Relaxed structures from a DFT study of Mo on Si's site at the Si core of the Frank partial of vacancy type in SiC (P63mc)

They can include metastable forms and reference structures, such as a clean host or a free molecule. Learned potentials proposed many of the starting structures, and made any amorphous part.

The defect in the perfect supercell (C384MoSi383, charge -2, net moment 3.9 μB), relaxed in r2SCAN:
768
Lattice="15.992 -20.1532 0 15.992 20.1532 0 0 0 12.3107" pbc="T T T"
Si 15.997 -20.129 0
Si 17.769 -17.628 0.001
C 17.77 -15.73 0
Si 15.991 -15.112 -0.001
C 10.662 -13.226 0
C 15.993 -13.221 -0.001
Si 14.216 -12.593 0
Si 19.547 -12.593 -0.001
C 10.663 -8.188 -0.001
C 15.993 -8.187 -0.001
C 21.324 -8.187 0
Si 7.108 -7.558 -0.001
Si 12.439 -7.557 -0.001
Si 17.77 -7.557 0
Si 23.101 -7.557 0
C 7.115 -5.666 -0.001
C 12.441 -5.663 0.001
C 17.769 -5.662 0.002
C 23.099 -5.663 0.002
Si 5.332 -5.042 0.004
Si 10.663 -5.039 0
Si 15.993 -5.039 0.001
Si 21.323 -5.039 0.001
Si 26.656 -5.039 0.001
C 10.668 -3.151 -0.001
C 15.994 -3.15 0
C 21.322 -3.15 0
C 26.649 -3.15 0
Si 14.217 -2.52 -0.001
Si 19.547 -2.519 0
Si 24.877 -2.52 0
Si 26.656 -0.002 -0.001
C 5.337 1.894 -0.001
C 10.664 1.887 -0.001
C 15.994 1.886 -0.001
C 21.324 1.887 0
C 26.654 1.889 -0.001
Si 7.11 2.52 -0.001
Si 12.439 2.518 0
Si 17.77 2.518 0
Si 23.101 2.518 0
Si 28.433 2.52 0
C 7.111 4.416 0
C 12.439 4.412 0.001
C 17.769 4.411 0.001
C 23.1 4.413 0.001
C 28.43 4.417 0.001
Si 5.333 5.042 0
Si 10.662 5.036 0.001
Si 15.992 5.036 0.001
Si 21.324 5.037 0.001
Si 26.655 5.038 0.001
C 10.662 6.924 0
C 15.993 6.922 0
C 21.324 6.924 0
Si 8.886 7.557 0
Si 14.216 7.555 0
Si 19.547 7.556 0
Si 24.877 7.557 -0.001
Si 10.663 10.075 -0.001
Si 15.994 10.075 -0.001
C 10.661 11.963 0
Si 12.441 12.595 0.001
C 12.437 14.488 0.001
Si 15.996 15.112 0.01
Si 15.106 -17.627 1.538
C 15.102 -15.729 1.54
Si 13.327 -15.113 1.54
Si 18.66 -15.112 1.54
C 13.327 -13.223 1.539
C 18.659 -13.221 1.539
Si 11.551 -12.595 1.538
Si 16.882 -12.593 1.538
C 11.551 -10.7 1.537
C 16.883 -10.698 1.537
C 22.213 -10.699 1.537
Si 7.997 -10.078 1.537
Si 13.328 -10.076 1.537
Si 18.659 -10.076 1.537
C 7.999 -8.191 1.538
C 13.328 -8.187 1.538
C 18.659 -8.187 1.538
C 23.989 -8.189 1.539
Si 9.774 -7.557 1.538
Si 15.104 -7.557 1.538
Si 20.436 -7.557 1.539
Si 25.767 -7.557 1.539
C 9.777 -5.664 1.54
C 15.105 -5.662 1.54
C 20.434 -5.662 1.54
C 25.764 -5.663 1.54
Si 7.998 -5.04 1.539
Si 13.328 -5.039 1.54
Si 18.658 -5.039 1.54
Si 23.99 -5.039 1.54
C 2.838 -3.203 1.537
C 8.006 -3.151 1.538
C 13.33 -3.15 1.538
C 18.658 -3.15 1.539
C 23.985 -3.15 1.539
C 29.317 -3.148 1.54
Si 6.226 -2.521 1.537
Si 11.553 -2.52 1.538
Si 16.882 -2.52 1.538
Si 22.212 -2.52 1.539
Si 27.544 -2.52 1.54
C 6.224 -0.623 1.537
C 11.553 -0.625 1.537
C 16.883 -0.625 1.537
C 22.212 -0.625 1.537
C 27.542 -0.623 1.537
C 0.891 -0.454 1.535
Si 2.665 0.024 1.534
Si 7.997 -0.002 1.537
Si 13.329 -0.002 1.537
Si 18.659 -0.001 1.537
Si 23.99 -0.001 1.537
Si 29.326 -0.001 1.538
C 2.685 1.919 1.538
C 8 1.889 1.538
C 13.329 1.887 1.538
C 18.659 1.887 1.538
C 23.989 1.888 1.538
C 29.319 1.893 1.538
Si 4.45 2.532 1.538
Si 9.774 2.518 1.538
Si 15.105 2.518 1.538
Si 20.436 2.518 1.539
Si 25.767 2.519 1.539
C 4.45 4.427 1.54
C 9.775 4.413 1.54
C 15.104 4.411 1.54
C 20.435 4.412 1.54
C 25.765 4.414 1.54
Si 7.997 5.038 1.54
Si 13.327 5.036 1.54
Si 18.658 5.036 1.54
Si 23.989 5.037 1.54
C 7.997 6.927 1.539
C 13.327 6.923 1.539
C 18.659 6.923 1.539
C 23.989 6.925 1.539
Si 6.221 7.559 1.538
Si 11.55 7.555 1.539
Si 16.882 7.556 1.538
Si 22.212 7.556 1.539
C 11.55 9.448 1.537
C 16.883 9.446 1.538
C 22.213 9.449 1.537
Si 7.998 10.076 1.538
Si 13.328 10.073 1.538
Si 18.659 10.075 1.538
C 13.324 11.955 1.539
C 18.661 11.958 1.539
Si 15.102 12.594 1.539
Si 20.441 12.59 1.538
C 15.092 14.475 1.541
C 20.449 14.465 1.539
Si 13.332 15.114 1.54
Si 18.649 15.113 1.54
Mo 16.881 17.589 1.544
Si 15.995 -20.13 3.073
C 15.984 -18.235 3.092
Si 17.769 -17.627 3.076
C 17.77 -15.729 3.079
Si 15.992 -15.112 3.08
C 10.662 -13.226 3.078
C 15.993 -13.221 3.078
C 21.325 -13.222 3.079
Si 14.216 -12.593 3.077
Si 19.547 -12.594 3.078
C 8.887 -10.702 3.076
C 14.217 -10.698 3.076
C 19.548 -10.698 3.076
Si 10.663 -10.076 3.076
Si 15.994 -10.076 3.076
Si 21.325 -10.076 3.076
C 10.663 -8.188 3.077
C 15.993 -8.187 3.077
C 21.323 -8.188 3.078
Si 7.108 -7.558 3.078
Si 12.439 -7.557 3.077
Si 17.77 -7.557 3.078
Si 23.101 -7.557 3.078
C 7.115 -5.666 3.08
C 12.441 -5.663 3.079
C 17.769 -5.662 3.079
C 23.098 -5.663 3.079
Si 5.332 -5.043 3.074
Si 10.663 -5.039 3.078
Si 15.993 -5.039 3.079
Si 21.323 -5.039 3.079
Si 26.656 -5.039 3.079
C 5.366 -3.153 3.091
C 10.667 -3.151 3.078
C 15.994 -3.15 3.077
C 21.322 -3.15 3.078
C 26.648 -3.15 3.079
Si 3.59 -2.52 3.081
Si 8.889 -2.521 3.078
Si 14.217 -2.52 3.077
Si 19.547 -2.52 3.077
Si 24.877 -2.52 3.077
C 3.56 -0.62 3.075
C 8.889 -0.625 3.076
C 14.218 -0.625 3.076
C 19.547 -0.625 3.076
C 24.876 -0.624 3.076
C 30.206 -0.619 3.079
Si 5.332 0 3.075
Si 10.663 -0.002 3.076
Si 15.994 -0.002 3.076
Si 21.324 -0.001 3.076
Si 26.657 -0.002 3.076
C 5.336 1.893 3.077
C 10.664 1.887 3.077
C 15.994 1.886 3.077
C 21.324 1.887 3.077
C 26.654 1.889 3.078
Si 7.109 2.519 3.078
Si 12.439 2.518 3.077
Si 17.77 2.518 3.077
Si 23.101 2.518 3.077
Si 28.433 2.52 3.078
C 7.11 4.416 3.079
C 12.439 4.412 3.079
C 17.77 4.411 3.079
C 23.1 4.413 3.079
C 28.43 4.417 3.079
Si 5.333 5.042 3.079
Si 10.662 5.036 3.079
Si 15.993 5.036 3.079
Si 21.323 5.037 3.079
Si 26.654 5.038 3.079
C 10.662 6.924 3.078
C 15.993 6.922 3.078
C 21.324 6.924 3.078
Si 8.886 7.557 3.078
Si 14.216 7.555 3.078
Si 19.547 7.556 3.078
Si 24.877 7.557 3.077
C 14.216 9.446 3.077
C 19.548 9.447 3.077
C 8.886 9.451 3.076
Si 10.663 10.075 3.076
Si 15.994 10.075 3.076
Si 21.325 10.073 3.078
C 10.661 11.963 3.078
C 15.992 11.957 3.079
C 21.327 11.956 3.08
Si 12.441 12.594 3.078
Si 17.771 12.594 3.08
C 12.436 14.488 3.079
C 17.774 14.476 3.087
Si 15.997 15.113 3.07
Si 14.194 17.634 3.106
C 15.903 16.948 3.227
Si 15.101 -17.62 4.621
C 15.1 -15.726 4.623
Si 13.326 -15.111 4.619
Si 18.657 -15.113 4.617
C 13.326 -13.222 4.617
C 18.659 -13.222 4.617
Si 11.55 -12.594 4.616
Si 16.882 -12.593 4.616
C 11.551 -10.699 4.615
C 16.883 -10.698 4.615
C 22.213 -10.7 4.615
Si 7.997 -10.077 4.615
Si 13.328 -10.076 4.615
Si 18.659 -10.076 4.615
C 7.999 -8.19 4.617
C 13.328 -8.187 4.616
C 18.659 -8.187 4.616
C 23.988 -8.189 4.616
Si 9.774 -7.557 4.616
Si 15.105 -7.556 4.616
Si 20.435 -7.557 4.616
Si 25.767 -7.558 4.617
C 9.777 -5.663 4.618
C 15.105 -5.662 4.618
C 20.434 -5.662 4.618
C 25.762 -5.664 4.618
Si 7.999 -5.039 4.617
Si 13.328 -5.039 4.617
Si 18.658 -5.039 4.617
Si 23.988 -5.039 4.617
C 8.01 -3.151 4.621
C 13.33 -3.15 4.616
C 18.658 -3.15 4.616
C 23.985 -3.15 4.617
C 29.288 -3.155 4.636
C 2.666 -3.147 4.615
Si 6.234 -2.521 4.621
Si 11.553 -2.52 4.616
Si 16.882 -2.52 4.616
Si 22.211 -2.52 4.616
Si 27.529 -2.522 4.625
C 0.888 -0.619 4.617
C 6.226 -0.624 4.616
C 11.554 -0.625 4.615
C 16.883 -0.625 4.614
C 22.211 -0.625 4.615
C 27.539 -0.624 4.617
Si 2.664 -0.002 4.61
Si 7.999 -0.001 4.615
Si 13.329 -0.002 4.615
Si 18.659 -0.001 4.615
Si 23.99 -0.001 4.615
Si 29.321 0.001 4.615
C 2.667 1.893 4.615
C 8 1.889 4.616
C 13.329 1.887 4.616
C 18.659 1.886 4.616
C 23.988 1.888 4.616
C 29.317 1.894 4.619
Si 4.442 2.52 4.615
Si 9.774 2.518 4.616
Si 15.105 2.518 4.616
Si 20.436 2.518 4.616
Si 25.767 2.519 4.616
C 4.443 4.417 4.617
C 9.775 4.413 4.618
C 15.104 4.411 4.618
C 20.435 4.412 4.618
C 25.765 4.414 4.618
Si 7.997 5.038 4.617
Si 13.328 5.036 4.618
Si 18.658 5.036 4.617
Si 23.989 5.037 4.617
C 7.997 6.927 4.617
C 13.327 6.923 4.617
C 18.659 6.923 4.617
C 23.989 6.925 4.617
Si 6.221 7.559 4.617
Si 11.55 7.555 4.616
Si 16.882 7.555 4.616
Si 22.212 7.556 4.617
C 11.55 9.448 4.615
C 16.883 9.446 4.615
C 22.214 9.448 4.616
Si 7.998 10.076 4.615
Si 13.327 10.072 4.615
Si 18.659 10.073 4.617
C 13.323 11.955 4.617
C 18.66 11.955 4.619
Si 15.102 12.588 4.622
Si 20.434 12.595 4.615
C 15.096 14.463 4.627
C 20.436 14.489 4.617
Si 13.33 15.108 4.62
Si 18.655 15.115 4.612
Si 16.867 17.634 4.645
C 15.99 -18.259 6.156
Si 17.769 -17.633 6.154
C 17.768 -15.735 6.156
Si 15.991 -15.11 6.157
C 10.662 -13.225 6.155
C 15.994 -13.221 6.156
C 21.324 -13.225 6.155
Si 14.216 -12.594 6.155
Si 19.547 -12.594 6.155
C 8.887 -10.701 6.154
C 14.217 -10.698 6.154
C 19.548 -10.699 6.154
Si 10.663 -10.076 6.154
Si 15.994 -10.075 6.154
Si 21.325 -10.076 6.154
C 10.664 -8.188 6.155
C 15.993 -8.187 6.155
C 21.323 -8.188 6.155
Si 7.108 -7.557 6.155
Si 12.44 -7.557 6.155
Si 17.77 -7.557 6.155
Si 23.101 -7.557 6.155
C 7.11 -5.663 6.156
C 12.441 -5.662 6.157
C 17.77 -5.662 6.157
C 23.098 -5.663 6.156
Si 5.33 -5.038 6.154
Si 10.664 -5.039 6.156
Si 15.993 -5.038 6.156
Si 21.323 -5.039 6.156
Si 26.652 -5.04 6.158
C 10.669 -3.15 6.156
C 15.994 -3.15 6.155
C 21.32 -3.15 6.155
C 26.639 -3.151 6.161
C 5.336 -3.149 6.156
Si 3.553 -2.519 6.153
Si 8.891 -2.52 6.156
Si 14.218 -2.52 6.155
Si 19.546 -2.519 6.155
Si 24.871 -2.52 6.158
C 3.557 -0.622 6.153
C 8.89 -0.624 6.154
C 14.219 -0.625 6.153
C 19.547 -0.625 6.153
C 24.874 -0.624 6.155
C 30.207 -0.624 6.154
Si 0.002 0.001 6.152
Si 5.332 -0.002 6.153
Si 10.664 -0.002 6.154
Si 15.994 -0.001 6.154
Si 21.324 -0.001 6.154
Si 26.654 -0.001 6.154
C 5.333 1.89 6.154
C 10.664 1.887 6.155
C 15.994 1.886 6.155
C 21.323 1.887 6.155
C 26.652 1.889 6.156
Si 7.108 2.518 6.155
Si 12.44 2.518 6.155
Si 17.77 2.518 6.155
Si 23.101 2.518 6.155
Si 28.43 2.52 6.156
C 7.109 4.414 6.156
C 12.439 4.412 6.156
C 17.77 4.411 6.156
C 23.1 4.413 6.156
C 28.428 4.417 6.157
Si 5.33 5.038 6.156
Si 10.662 5.036 6.156
Si 15.993 5.036 6.156
Si 21.323 5.036 6.156
Si 26.653 5.038 6.157
C 10.662 6.924 6.156
C 15.993 6.922 6.155
C 21.324 6.923 6.156
Si 8.886 7.557 6.155
Si 14.216 7.555 6.155
Si 19.547 7.555 6.156
Si 24.877 7.558 6.155
C 14.217 9.447 6.154
C 19.549 9.447 6.155
C 8.885 9.451 6.154
Si 10.663 10.075 6.154
Si 15.995 10.072 6.155
Si 21.324 10.076 6.154
C 10.66 11.962 6.156
C 15.994 11.954 6.158
C 21.325 11.963 6.155
Si 12.439 12.593 6.156
Si 17.769 12.595 6.154
C 12.432 14.485 6.159
C 17.769 14.489 6.156
Si 15.987 15.109 6.153
C 15.988 16.999 6.179
Si 14.212 17.63 6.158
Si 15.104 -17.631 7.694
C 15.102 -15.734 7.695
Si 13.326 -15.113 7.695
Si 18.657 -15.114 7.695
C 13.327 -13.224 7.694
C 18.659 -13.224 7.694
Si 11.551 -12.595 7.694
Si 16.882 -12.592 7.694
C 11.552 -10.7 7.692
C 16.883 -10.697 7.692
C 22.213 -10.701 7.693
Si 7.997 -10.077 7.693
Si 13.329 -10.076 7.693
Si 18.66 -10.075 7.692
C 7.998 -8.189 7.693
C 13.329 -8.187 7.693
C 18.659 -8.187 7.694
C 23.987 -8.189 7.694
Si 9.774 -7.557 7.694
Si 15.105 -7.557 7.694
Si 20.435 -7.557 7.694
Si 25.765 -7.558 7.694
C 9.776 -5.663 7.695
C 15.105 -5.662 7.695
C 20.434 -5.662 7.696
C 25.759 -5.665 7.696
Si 7.997 -5.038 7.695
Si 13.329 -5.039 7.695
Si 18.658 -5.038 7.695
Si 23.986 -5.039 7.696
C 13.332 -3.15 7.694
C 18.658 -3.15 7.694
C 23.979 -3.151 7.695
C 29.311 -3.153 7.695
C 2.668 -3.149 7.694
C 8.002 -3.15 7.693
Si 6.221 -2.519 7.694
Si 11.556 -2.52 7.693
Si 16.882 -2.52 7.694
Si 22.208 -2.52 7.694
Si 27.538 -2.522 7.695
C 0.889 -0.622 7.692
C 6.223 -0.623 7.692
C 11.555 -0.625 7.692
C 16.883 -0.625 7.692
C 22.21 -0.625 7.692
C 27.54 -0.625 7.693
Si 2.666 -0.002 7.692
Si 7.998 -0.002 7.692
Si 13.329 -0.001 7.692
Si 18.659 -0.001 7.692
Si 23.988 -0.001 7.693
Si 29.321 -0.002 7.693
C 2.666 1.891 7.693
C 7.998 1.888 7.693
C 13.329 1.887 7.693
C 18.659 1.887 7.694
C 23.987 1.888 7.694
C 29.317 1.891 7.694
Si 4.442 2.518 7.694
Si 9.774 2.518 7.694
Si 15.105 2.518 7.694
Si 20.436 2.518 7.694
Si 25.765 2.519 7.694
C 4.443 4.416 7.695
C 9.774 4.413 7.695
C 15.104 4.411 7.695
C 20.435 4.411 7.695
C 25.763 4.415 7.695
Si 7.996 5.037 7.695
Si 13.328 5.036 7.695
Si 18.658 5.036 7.695
Si 23.988 5.037 7.695
C 7.997 6.926 7.694
C 13.328 6.923 7.694
C 18.659 6.922 7.694
C 23.989 6.926 7.694
Si 6.22 7.558 7.694
Si 11.551 7.556 7.694
Si 16.882 7.554 7.694
Si 22.212 7.557 7.694
C 11.551 9.449 7.693
C 16.884 9.444 7.693
C 22.214 9.45 7.693
Si 7.997 10.076 7.693
Si 13.329 10.074 7.693
Si 18.659 10.075 7.693
C 13.327 11.959 7.694
C 18.659 11.962 7.694
Si 15.105 12.593 7.695
Si 20.434 12.597 7.694
C 15.101 14.483 7.696
C 20.435 14.491 7.695
Si 13.325 15.111 7.695
Si 18.654 15.116 7.695
Si 16.878 17.631 7.695
C 15.99 -18.258 9.231
Si 17.769 -17.633 9.233
C 17.768 -15.735 9.234
Si 15.991 -15.11 9.232
C 10.662 -13.226 9.233
C 15.994 -13.221 9.232
C 21.324 -13.225 9.233
Si 14.216 -12.593 9.232
Si 19.547 -12.594 9.232
C 8.887 -10.702 9.231
C 14.217 -10.698 9.231
C 19.548 -10.699 9.231
Si 10.663 -10.076 9.231
Si 15.994 -10.075 9.231
Si 21.325 -10.076 9.231
C 10.664 -8.188 9.232
C 15.993 -8.187 9.232
C 21.323 -8.188 9.233
Si 7.108 -7.557 9.233
Si 12.44 -7.557 9.232
Si 17.77 -7.556 9.233
Si 23.101 -7.557 9.233
C 7.11 -5.663 9.233
C 12.441 -5.663 9.234
C 17.77 -5.662 9.234
C 23.097 -5.663 9.235
Si 5.329 -5.037 9.235
Si 10.664 -5.039 9.233
Si 15.993 -5.039 9.234
Si 21.323 -5.039 9.235
Si 26.652 -5.04 9.233
C 10.669 -3.15 9.23
C 15.994 -3.15 9.233
C 21.32 -3.15 9.234
C 26.64 -3.151 9.229
C 5.337 -3.149 9.231
Si 3.554 -2.521 9.234
Si 8.891 -2.52 9.23
Si 14.218 -2.519 9.232
Si 19.546 -2.52 9.233
Si 24.871 -2.52 9.231
C 3.557 -0.623 9.231
C 8.89 -0.624 9.23
C 14.219 -0.625 9.231
C 19.546 -0.625 9.231
C 24.875 -0.625 9.231
C 30.207 -0.623 9.231
Si 0.002 0.001 9.233
Si 5.331 -0.002 9.232
Si 10.664 -0.001 9.231
Si 15.994 -0.001 9.231
Si 21.324 -0.001 9.232
Si 26.654 -0.001 9.231
C 5.332 1.89 9.232
C 10.664 1.887 9.232
C 15.994 1.886 9.232
C 21.323 1.887 9.233
C 26.652 1.889 9.232
Si 7.108 2.518 9.233
Si 12.44 2.518 9.232
Si 17.77 2.518 9.233
Si 23.101 2.518 9.233
Si 28.43 2.52 9.232
C 7.108 4.414 9.234
C 12.439 4.412 9.234
C 17.77 4.411 9.234
C 23.099 4.413 9.234
C 28.428 4.417 9.233
Si 5.33 5.038 9.234
Si 10.662 5.037 9.233
Si 15.993 5.036 9.234
Si 21.323 5.037 9.234
Si 26.653 5.038 9.233
C 10.662 6.924 9.233
C 15.993 6.922 9.233
C 21.324 6.924 9.233
Si 8.886 7.557 9.233
Si 14.216 7.555 9.233
Si 19.547 7.555 9.232
Si 24.877 7.557 9.232
C 14.217 9.447 9.232
C 19.549 9.447 9.231
C 8.886 9.451 9.231
Si 10.663 10.075 9.232
Si 15.995 10.072 9.231
Si 21.324 10.076 9.232
C 10.66 11.962 9.233
C 15.995 11.954 9.23
C 21.325 11.963 9.232
Si 12.439 12.593 9.233
Si 17.769 12.595 9.234
C 12.432 14.486 9.233
C 17.768 14.488 9.234
Si 15.987 15.11 9.238
C 15.989 17 9.213
Si 14.213 17.631 9.231
Si 15.101 -17.62 10.766
C 15.1 -15.725 10.768
Si 13.326 -15.111 10.771
Si 18.657 -15.113 10.773
C 13.326 -13.222 10.771
C 18.659 -13.222 10.771
Si 11.55 -12.594 10.771
Si 16.882 -12.593 10.771
C 11.551 -10.699 10.77
C 16.883 -10.698 10.77
C 22.213 -10.699 10.77
Si 7.997 -10.077 10.77
Si 13.328 -10.076 10.77
Si 18.659 -10.076 10.77
C 7.999 -8.19 10.77
C 13.328 -8.187 10.771
C 18.659 -8.187 10.771
C 23.988 -8.189 10.772
Si 9.774 -7.557 10.771
Si 15.105 -7.556 10.772
Si 20.435 -7.557 10.772
Si 25.767 -7.558 10.772
C 9.778 -5.663 10.771
C 15.105 -5.662 10.773
C 20.434 -5.662 10.774
C 25.762 -5.664 10.774
Si 7.999 -5.039 10.772
Si 13.328 -5.039 10.773
Si 18.658 -5.039 10.773
Si 23.988 -5.039 10.773
C 8.011 -3.151 10.766
C 13.331 -3.15 10.771
C 18.658 -3.15 10.772
C 23.985 -3.15 10.772
C 29.29 -3.154 10.755
C 2.668 -3.148 10.772
Si 6.234 -2.521 10.765
Si 11.553 -2.52 10.771
Si 16.882 -2.52 10.772
Si 22.211 -2.52 10.772
Si 27.531 -2.522 10.764
C 0.889 -0.618 10.768
C 6.226 -0.623 10.768
C 11.554 -0.625 10.77
C 16.883 -0.625 10.77
C 22.211 -0.625 10.77
C 27.539 -0.624 10.769
Si 2.665 -0.001 10.775
Si 7.999 -0.001 10.769
Si 13.329 -0.002 10.77
Si 18.659 -0.001 10.771
Si 23.99 -0.001 10.771
Si 29.321 0 10.771
C 2.667 1.893 10.771
C 8 1.889 10.77
C 13.329 1.887 10.771
C 18.659 1.887 10.771
C 23.988 1.888 10.771
C 29.317 1.893 10.769
Si 4.442 2.52 10.773
Si 9.774 2.518 10.771
Si 15.105 2.518 10.771
Si 20.436 2.518 10.772
Si 25.767 2.519 10.772
C 4.444 4.418 10.773
C 9.775 4.413 10.772
C 15.104 4.411 10.773
C 20.435 4.412 10.773
C 25.765 4.414 10.773
Si 7.997 5.038 10.772
Si 13.328 5.036 10.773
Si 18.658 5.036 10.773
Si 23.989 5.037 10.773
C 7.997 6.927 10.771
C 13.327 6.923 10.772
C 18.659 6.923 10.772
C 23.989 6.925 10.772
Si 6.221 7.559 10.771
Si 11.55 7.555 10.771
Si 16.882 7.555 10.772
Si 22.212 7.556 10.771
C 11.55 9.448 10.771
C 16.883 9.446 10.77
C 22.214 9.448 10.769
Si 7.998 10.076 10.77
Si 13.327 10.072 10.771
Si 18.66 10.073 10.77
C 13.323 11.955 10.771
C 18.66 11.956 10.77
Si 15.102 12.589 10.767
Si 20.434 12.596 10.773
C 15.097 14.464 10.765
C 20.437 14.489 10.773
Si 13.33 15.109 10.771
Si 18.655 15.116 10.776
Si 16.87 17.636 10.751
C 15.909 16.95 12.17
C 15.983 -18.234 12.295
C 21.325 -13.222 12.309
C 8.886 -10.702 12.309
C 14.217 -10.698 12.309
C 19.548 -10.698 12.309
Si 10.662 -10.076 12.309
Si 15.994 -10.075 12.309
Si 21.325 -10.076 12.309
C 5.365 -3.152 12.296
Si 3.585 -2.518 12.306
Si 8.889 -2.521 12.309
C 3.562 -0.619 12.308
C 8.889 -0.625 12.309
C 14.218 -0.625 12.309
C 19.547 -0.625 12.309
C 24.876 -0.624 12.309
C 30.207 -0.62 12.306
Si 5.332 0.001 12.309
Si 10.663 -0.002 12.309
Si 15.994 -0.001 12.309
Si 21.325 -0.001 12.309
C 14.216 9.447 12.309
C 19.549 9.447 12.309
C 8.886 9.451 12.309
Si 21.325 10.073 12.308
C 15.992 11.957 12.309
C 21.327 11.956 12.307
Si 17.771 12.595 12.308
C 17.774 14.477 12.303
Si 14.194 17.633 12.285
